DFT results

formula  case  method  remark  result
amorphous 1:2:1 indium-gallium-zinc oxide  O atom (of a hydroxyl; neighbours Ga at 1.89 Å (which has 4 O), Ga at 1.97 Å (5 O); H at 0.984 Å; 0.98 Å from the defect) at interstitial H (charge +1; as a hydroxyl; nearest metals Ga at 2.3 Å, Ga at 2.4 Å, In at 2.8 Å, Ga at 2.9 Å and In at 3.0 Å), broadened by 1 eV, energy scale aligned to the experimental peak of ZnO  LAK with a full core hole on r²SCAN geometries  not checked against measurements; a learned potential made the glass; includes a lasting rearrangement of the glass  oxygen K-edge photoabsorption cross section at peak 1 of 2 1.83 Mb; O K-edge absorption cross section at the 2nd of 2 peaks 0.49 Mb
cubic cerium dioxide  Li replacing Ce  r2SCAN meta-GGA  -  QTAIM charge of the Li atom with the defect in the +1 charge state 0.92 e; QTAIM charge of the Li atom with the defect in the 0 charge state 0.92 e; QTAIM charge of the Li atom with the defect in the -3 charge state 0.93 e
amorphous In-Ga-Zn oxide (In:Ga:Zn = 10:1:1)  O atom (bonded to 3 In and 1 Zn; 2.96 Å from the defect) at an O vacancy (charge +2; the missing O was bonded to 2 In and 1 Zn; nearest metals Zn at 2.2 Å, In at 2.3 Å, In at 2.9 Å, Ga at 3.0 Å and In at 3.6 Å)  LAK on r²SCAN geometries  such values missed their lab check; a learned potential made the glass  nuclear quadrupole coupling constant C_Q of ¹⁷O -1.56 MHz
diamond-cubic germanium  substitutional vanadium dopant, at the measured lattice, charge -1, spin 1, about Td symmetry, nucleus: V with 4 Ge at 2.46 to 2.47 Å, part of the defect and with the most spin  PBEsol on HSE06 geometries  not checked against measurements  ⁵¹V nuclear quadrupole coupling constant (NQCC) 0.00 MHz
adsorbed CH2C(O)CHC(C)O on Rh(100)  -  r²SCAN+rVV10//rev-vdW-DF2  the same calculation in rev-vdW-DF2 missed its lab check  formation energy referenced to gas-phase CH4, H2O and H2 5.61 eV
SiCHCH2(ads) → CH2CH(ads) + Si(ads) on Al/Cu-terminated θ-CuAl2(101)  -  harmonic transition-state theory on optB88-vdW//rev-vdW-DF2  the same calculation in rev-vdW-DF2 missed its lab check on barriers  200 °C forward rate constant, log10(k/s⁻¹) 4.8; 300 °C forward rate constant, log10(k/s⁻¹) 6.3; 400 °C forward rate constant, log10(k/s⁻¹) 7.3; log10 of the reverse rate constant in s⁻¹ at 300 °C, per site at unit coverages 4.5
aluminium fluoride  recoiling Al atom, α-AlF3, 6 F neighbours, 176-atom supercell at 0 K, PKA direction ≈3° from [11-20], 38° from the closest bond direction, impact parameter 0.2 Å with the Al atom 4.8 Å ahead, single trajectory at E_PKA = 61.6 eV  r2SCAN meta-GGA  not checked against measurements  stored energy E_stored of the displacement damage after structural relaxation 11.06 eV
a-GaZnO (Ga:Zn = 1:2)  Zn atom (bonded to 4 O; 2.16 Å from the defect) at interstitial H (charge -1; as a hydroxyl; nearest metals Zn at 2.2 Å, Zn at 2.4 Å, Zn at 2.4 Å, Zn at 2.4 Å and Zn at 2.7 Å)  HSE06 on r²SCAN geometries  such values missed their lab check; a learned potential made the glass; metals trap two of the electrons, and in HSE06 such forms are almost never as stable as charge +1; includes a lasting rearrangement of the glass  C_Q (e²qQ/h) of ⁶⁷Zn -13.5 MHz
H3PO4-mediated Al–N bond scission in the AlN model cluster AlF2(H2O)-NHAl(OH)2(H2O) in water  1 M etchant, 3 more waters treated explicitly, bond from the metal to the incoming group forms first  LC-ωPBE-D3(BJ)/SMD//B3LYP-D4  this method missed its lab check; rough, as its top isn't a saddle; the metal has fewer neighbors than in many solids, so may react far more easily than its film; the metal may hold too few waters; ωB97M-V's barriers on metals are below measured ones; forms with a further bridge, which can be much lower, were left out  free energy of activation ΔG_act (25 °C, max. rise from reactants or any prior minimum) 58.9 kJ mol⁻¹; log10 of the per-bond transition state theory rate in s⁻¹ at 25 °C in 1 M etchant 2.5
the reaction AlI2* → AlI* + I* on Al/Cu-terminated η2-CuAl(001) (axes b < c < a)  -  r²SCAN+rVV10//rev-vdW-DF2  the same calculation in rev-vdW-DF2 missed its lab check  transition-state energy relative to the adsorbed reactant 0.36 eV
transition state of the gas-phase protolysis Ti(CH3CH(CH3)O)4 + HI → Ti(CH3CH(CH3)O)3I + CH3CH(CH3)OH  reaction path with spin multiplicity 1  ωB97X-D3(BJ)  -  r(H–O) for the bond being formed 1.53 Å; Mayer's bond order for the nascent hydrogen-oxygen bond 0.12
amorphous phase of La2O3  reaction La-O + H2 → La-H + H-O of one molecule with one La-O bond, one site selected for a low-lying transition state and product, d(La–O) = 2.39 Å, ∠La–O–La = 105° and 106° involving this bond, attacked La with 6 O neighbors, leaving O with 3 La  PBE0-D3(BJ) on r²SCAN+rVV10 geometries  barely checked against measurements; a learned potential made the glass; probably about 0.2 eV too low, to judge by coupled cluster on molecules; the search is unsure in glasses with a metal; the attacked bond doesn't fully break  barrier height ΔE‡ relative to the infinitely separated molecule and glass 0.16 eV; E_TS − E(lowest state of the molecule beside the bond) 0.11 eV